Calculated properties

Task: estimate the r2SCAN-D4//ωB97X-D3(BJ) result for a ligand-exchange intermediate for IrF₆(g) + SiH₂I₂(g) → IrF₅I(g) + SiH₂FI(g) (quartet, whose only reacting bonds are the old Ir-F and the new Si-F) (remark: not checked against measurements; strong spin-orbit coupling is left out).
Answer: H_rel (298 K, separated reactants as zero) -28.0 kJ mol⁻¹

Q: What does r²SCAN give for the N-P pair (N_Ge–P_Ge) in diamond-cubic Ge (most stable configuration of each charge state)?
A: The P_min (q = 0), lowest principal value of the elastic dipole tensor P_ij (P > 0 for expansion) is -17.4 eV, the intermediate eigenvalue of the elastic dipole tensor in charge state 0 (positive for lattice expansion) is -17.4 eV and the largest eigenvalue of the defect force-dipole tensor at charge 0 (positive when the defect expands the lattice) is 4.8 eV.

Q: What does r2SCAN+rVV10 give for In-doped polar orthorhombic HfO₂ (Pca2₁) with In on 18.8% of cation sites and charge-compensating vacancies on 4.69% of O sites (stress-free, one Hf₂₆In₆O₆₁ SQS, most favourable unconstrained ferroelectric reversal path identified in a cell of 32 f.u.)?
A: The transition-state volume per cation is 33.52 Å3 and the theoretical bandgap energy (at the transition state) is 3.33 eV.

Q: What does PBE0-D3(BJ)/SMD//B3LYP-D4 with 12 explicit outer waters give for C₂H₆O₂(aq) ⇌ H⁺(aq) + C₂H₅O₂⁻(aq) (ligand, in any protonation state: ethylene glycol) (remark: the method's mean absolute error on like measurements is 1.6 log units)?
A: The pKa (25 °C) is 11.4.

Task: estimate the harmonic transition-state theory on RPBE//rev-vdW-DF2 result for the reaction Al(C2H5)Cl* → AlCl* + C2H5* on Al/Ir-terminated IrAl(110).
Answer: log10(k_f/s⁻¹) at 200 °C 5.0, log10(k_f/s⁻¹) at 300 °C 6.3, log10(k_f/s⁻¹) at 400 °C 7.2 and log10 of the reverse reaction rate per site in s⁻¹ at unit coverages and 300 °C 4.7

Q: What does B2GP-PLYP-D3(BJ)//ωB97X-D3(BJ) give for the gas-phase dissociative electron attachment e⁻ + ZnH(OSiMe3) → Zn(OSiMe3) + H⁻ (remark: not checked against measurements)?
A: The 0 K thermochemical limit for the reaction is 2.89 eV.

Q: What does LAK ΔSCF on r2SCAN geometries give for an O atom (neighbours Ga at 1.84 Å (which has 4 O), Zn at 2.02 Å (4 O), In at 2.03 Å (4 O); 3.01 Å from the defect) at an O vacancy (charge 0; the missing O was bonded to 1 In and 2 Zn; nearest metals Zn at 1.7 Å, Zn at 1.7 Å, In at 2.5 Å, Ga at 3.6 Å and Zn at 3.6 Å) in non-crystalline InGaZnO₄ formed by cooling at 270 kelvin per picosecond (remark: not checked against measurements; a learned potential made the glass)?
A: The O 1s chemical shift in binding energy, referenced to the average of all O sites in the defect-free film is 0.12 eV.

Q: What does RPBE//rev-vdW-DF2 give for HCO* ⟶ CH* + O* at the Al-terminated (110) facet of γ-phase TiAl (remark: not checked against measurements)?
A: The reaction energy relative to isolated adsorbed species, without coadsorbate interactions is -2.04 eV.

Q: What does binary-encounter-Bethe (BEB) theory on Hartree-Fock orbitals with an ωB97M-V threshold give for gaseous GeH2(NH2)2 (name: diaminogermane) (remark: not checked against measurements)?
A: The total electron-impact ionization cross section at 70 eV is 9.40 Å², the total electron-impact ionization cross section at 100 eV is 9.07 Å², the total electron-impact ionization cross section at 200 eV is 7.11 Å², the total electron-impact ionization cross section at 500 eV is 4.12 Å² and the total electron-impact ionization cross section at 1000 eV is 2.48 Å².

Q: What does rev-vdW-DF2 give for an ordered monolayer of the carboxylic acid C19H38O2 (R-COOH → RCOO* + ½ H2, R = octadecyl) on adsorbate-free W(110) surface (remark: not checked against measurements; a small difference, which magnifies errors; at one density or more, a carboxylate has bent over, and binds through its carbon too)?
A: The reaction energy ΔE_r per molecule inserted into the monolayer (from 3.54 to 4.04 molecules/nm², negative if downhill) is -2.0 eV.

Task: estimate the r²SCAN result for the Mn_Al substitution at the CSL Σ3 (112)[11̄0] symmetric tilt boundary in Al₃Sc with the L1_2 structure (1 solute atom per 1.64 nm²) (remark: not checked against measurements; the host has moments that may be an artifact; the cut leaves faces that lie above the crystal's plain ones).
Answer: ΔW_sep per solute atom (Rice-Wang), solute at the most stable site of either fracture surface, negative for embrittlement -0.52 eV, change in work of separation per unit area (solute at its most stable site on either fracture surface) -0.05 J m⁻² and energy to transfer the solute from a substitutional site in bulk Al₃Sc to its most stable site on either fracture surface -0.66 eV

Q: What does r2SCAN+rVV10 give for the reaction O-H* + Ru(EtCp)2 → O-Ru(EtCp)* + EtCpH (Ru(EtCp)2 = bis(ethylcyclopentadienyl)ruthenium) at a full inhibitor layer of pivalic acid (bound by tBuCOOH + OH* → C5H9O2* + H2O; 2.8 per nm²) on amorphous SiO₂ with 4.1 OH/nm² (A = 1.45 nm² per cell) (remark: not checked against measurements; one patch of a glass that a learned potential made; the slab has a lower form)?
A: The TS energy relative to separated reactants is 2.68 eV, the E_a from the adsorbed state is 3.34 eV, the energy of the adsorbed products relative to the separated reactants is 1.97 eV and the reaction energy including product desorption, relative to the separated reactants is 1.98 eV.

Task: estimate the ωB97M-V//PBE0-D3(BJ) result for the gas-phase reaction MoCl4(thf)2 → MoCl3(thf)2 + Cl (thf: tetrahydrofuran).
Answer: DH_298 (bond dissociation enthalpy) 276.7 kJ mol⁻¹, Gibbs free energy of reaction at 298 K and 1 bar 230 kJ mol⁻¹, Gibbs free energy of reaction at 500 K and 1 bar 199 kJ mol⁻¹ and Gibbs free energy of reaction at 700 K and 1 bar 169 kJ mol⁻¹

Q: What does transition-state theory on ωB97M-V//r2SCAN+rVV10 give for the reaction BuSH → SBu* + H* (by S-H scission, opening one of the surface's Si-Si bonds; BuSH = butanethiol) on H-passivated Si(100)-2×1 with each dimer atom bonded to one H (1.18 nm² supercell, gas pressure 10 Pa) (remark: r2SCAN+rVV10 missed its lab check on sticking probabilities)?
A: The log10 of the net rate per site in s⁻¹ at 150 °C, ignoring competing reactions is -13.5, the log10 of the net rate per site in s⁻¹ at 250 °C, ignoring competing reactions is -11.0, the log10 of the net rate per site in s⁻¹ at 350 °C, ignoring competing reactions is -9.2 and the log10 of the net rate per site in s⁻¹ at 450 °C, ignoring competing reactions is -8.0.

Task: estimate the r2SCAN on HSE06 geometries result for an interstitial H atom in HfSiO₄ [I4₁/amd, #141] (charge 0, spin 1/2, about C2 symmetry, nucleus: O with 1 Si at 1.64 Å and 2 Hf at 2.14 to 2.21 Å, 2.04 Å from the atom with the most spin, mean of 2 alike) (remark: this charge is never the stable one; the sign means little, as η is near 1).
Answer: ¹⁷O C_Q -2.66 MHz

Task: estimate the r2SCAN on r2SCAN+rVV10 geometries result for a free-standing (100) slab of polar orthorhombic (Pca21) ZrO₂ with 8 cation layers (polar axis [001], H₂O-covered surfaces (2 H₂O/26 Å² each)) (remark: not checked against measurements; sensitive to the arrangement of H).
Answer: absolute vacuum-level difference between the two surfaces 0.00 eV

Task: estimate the PBEsol ΔSCF on r2SCAN+rVV10 geometries result for a C atom (in C8H10O2Ru; bonded to 2 H, C and Ru; one of 2 alike) of reacted tricarbonyl(2,3-dimethylbutadiene)ruthenium (split into C8H10O2Ru (on Al and Ru) and CO (on Ru)) on bare, unpassivated (110) RuAl (1.00 nm⁻² coverage) (remark: its lab check passed, but had no case like this; other products may be lower; a charge-transfer final state, so the main line may lie higher).
Answer: C 1s XPS peak position on a Fermi-referenced binding-energy scale calibrated with one measured line 283.49 eV

Task: estimate the r2SCAN+rVV10 result for the reaction Al* + 3 F* + 3 Ga(NMe2)3(g) → Al vacancy + Al(NMe2)3(g) + 3 GaF(NMe2)2(g) at a top Al atom (originally bonded to 3 O and 3 F) on fluorinated α-phase Al₂O₃(0001) with 15.3 F per square nanometre (surface area of 1.37 nm² per cell) (remark: this method missed its lab check on which materials etch; the last uptake includes an O atom's return to its site).
Answer: overall reaction energy per atom removed 5.83 eV

Task: estimate the r²SCAN result for an O atom (bonded to 3 In and 1 Zn; 2.68 Å from the defect) at interstitial H (charge -1; as a hydroxyl; nearest metals In at 2.6 Å, In at 2.6 Å, Zn at 2.7 Å, In at 2.7 Å and Zn at 2.7 Å) in amorphous indium zinc oxide with an atomic In:Zn ratio of 1:1 (remark: not checked against measurements; a learned potential made the glass; the structure isn't a minimum in HSE06; it may ionize in a larger cell; metals trap two of the electrons, and in HSE06 such forms are almost never as stable as charge +1; includes a lasting rearrangement of the glass; without the cell's charged background, about 0.2 eV higher per unit of positive charge; with the core hole its sign may differ).
Answer: initial-state O 1s core-level binding energy shift relative to the O average in the defect-free film -0.31 eV and initial-state O 1s core-level binding energy shift relative to the same atom in the defect-free structure -0.04 eV

Task: estimate the ωB97M-V/SMD//B3LYP-D4 result for aqueous Si–N bond cleavage by H₃PO₄ at a Si(OH)-NH corner site of the Si₄(NH)₆ cage model of silicon nitride (other corners H-terminated) (microsolvated by 3 extra waters, 1 mol/L etchant, associative route) (remark: this method missed its lab check; ωB97M-V's Si-N barriers are far below those from measured etch rates).
Answer: gas-phase electronic term ΔE‡_gas of the Gibbs energy of activation at 25 °C 14.0 kJ mol⁻¹, continuum solvation component of the Gibbs free energy barrier at 25 °C -12.0 kJ mol⁻¹, zero-point correction to the Gibbs free energy barrier at 25 °C 4.2 kJ mol⁻¹, thermal enthalpy term ΔH‡_therm of the Gibbs energy of activation at 25 °C -3.0 kJ mol⁻¹ and ΔG‡ − ΔH‡ at 25 °C (entropic term, −TΔS‡) 7.3 kJ mol⁻¹

Task: estimate the rev-vdW-DF2 result for Si₃H₈ adsorbed on the Si-terminated NbSi₂(101̄2) surface (remark: this method missed its lab check; some starts fell apart, so it may be short-lived).
Answer: energy of adsorption (negative = exothermic) -1.53 eV and energy of formation from SiH₄(g) and H₂(g) -1.37 eV

Task: estimate the r²SCAN result for Ta substituting for Ti in Ti₅Si₃ [P6₃/mcm, #193] (lowest-energy inequivalent site, rich limits bounded by the elemental phases or spontaneous vacancy formation, competing compounds not considered) (remark: not checked against measurements).
Answer: Ta impurity formation energy in the Ti-rich limit, referenced to bulk Ta 0.30 eV and Ta impurity formation energy in the Si-rich limit, referenced to bulk Ta -1.01 eV

Q: What does HSE06 give for B substituting for S in wurtzite CdS (remark: a further charge may be stable)?
A: The upper limit of the stable charge-state range is 3 e and the minimum stable charge state is -1 e.

Q: What does r²SCAN give for an O atom (bonded to 2 In and 2 Ga; 2.50 Å from the defect) at an O vacancy holding one H (charge -1; as H on metal; the missing O was bonded to 3 In and 1 Ga; nearest metals Ga at 1.4 Å, In at 2.0 Å, In at 2.5 Å, In at 3.6 Å and Ga at 3.9 Å) in a-InGaZnO (In:Ga:Zn = 3:1:1) (remark: such values missed their lab check; a learned potential made the glass; metals trap two of the electrons, and in HSE06 such forms are almost never as stable as charge +1)?
A: The NQCC C_Q for ¹⁷O is 2.31 MHz and the EFG asymmetry parameter η is 0.47.